Formula & System & Theory & Hole mass (harmonic mean over directions) [m_e] & Energy relative to the unstrained cell [meV/atom] & Uniaxial stress, positive in tension [GPa] \\
\hline
3R-silver gallium oxide & +1.6% strain along the [0001] axis, no transverse cell relaxation & LAK & 0.946 & 3.853 & 6.441 \\